Computed values

Calculations on a 2D form of SnGeSeTe (space group #26) (3 layers) with PBE0@PBE yield a theoretical band gap Eg of 1.68 eV.